First-principles data

Q: What does RPBE + harmonic transition-state theory on rescaled r2SCAN geometries and vibrations give for O diffusing interstitially in vanadium aluminium carbide (P63/mmc) (in the fastest direction, within the (001) plane, under 1 bar each of H2O and H2, as if the solution stayed dilute and no compound formed) (remark: not checked against measurements; one saddle of the network is mostly a move of host atoms, with an assumed prefactor; beyond the dilute limit, so only a formal value)?
A: The log10 of the permeability in atoms/(m s) (100 °C) is 1.1, the log10 of the permeability in atoms/(m s) (400 °C) is 9.6 and the log10 of the permeability in atoms/(m s) (800 °C) is 13.7.

Q: What does r2SCAN+rVV10 + harmonic transition-state theory on rescaled r2SCAN geometries and vibrations give for Br migration by the interstitial mechanism in TaN (P-6m2) (at rest Br takes a site of N and pushes that atom out, in the fastest direction, along [001], under 1 bar of Br2, as if the solution stayed dilute and no compound formed) (remark: not checked against measurements; the small cell strains the interstitial, raising its energy; the small cell strains the saddle, raising its energy; a lower path may have been missed; reaching this path from the most stable site may cost more)?
A: The log10 of the permeability in atoms/(m s) (100 °C) is -214.3, the log10 of the permeability in atoms/(m s) (400 °C) is -111.2 and the log10 of the permeability in atoms/(m s) (800 °C) is -63.4.

Q: What does r2SCAN+rVV10 + harmonic transition-state theory on rescaled r2SCAN geometries and vibrations give for C diffusing interstitially in tantalum nitride (Ta4N5) (I4/m) (on the way C takes a site of N and pushes that atom out, in the fastest direction, along [001], under 1 bar each of CH4 and H2, as if the solution stayed dilute and no compound formed) (remark: not checked against measurements)?
A: The log10 of the permeability in atoms/(m s) (100 °C) is -66.1, the log10 of the permeability in atoms/(m s) (400 °C) is -24.3 and the log10 of the permeability in atoms/(m s) (800 °C) is -4.7.

Task: estimate the r2SCAN + harmonic transition-state theory result for P diffusing interstitially in gold dialuminide (Fm-3m) (at rest P takes a site of Au and pushes that atom out, under 1 bar each of PH3 and H2, as if the solution stayed dilute and no compound formed) (remark: not checked against measurements; the lowest interstitial has a host atom off its site, which may take a high barrier to reach; in the undisturbed crystal it would dissolve less, bind to vacancies more strongly and perhaps move faster; reaching this path from the most stable site may cost more).
Answer: log10 of the permeability in atoms/(m s) (100 °C) -13.7, log10 of the permeability in atoms/(m s) (400 °C) 3.1 and log10 of the permeability in atoms/(m s) (800 °C) 11.0

Task: estimate the PBEsol + harmonic transition-state theory on rescaled r2SCAN geometries and vibrations result for Cl diffusing interstitially in tantalum aluminum carbide (Ta2AlC) (P63/mmc) (in the fastest direction, within the (001) plane, under 1 bar of Cl2, as if the solution stayed dilute and no compound formed) (remark: not checked against measurements).
Answer: log10 of the permeability in atoms/(m s) (100 °C) -38.1, log10 of the permeability in atoms/(m s) (400 °C) -13.2 and log10 of the permeability in atoms/(m s) (800 °C) -1.7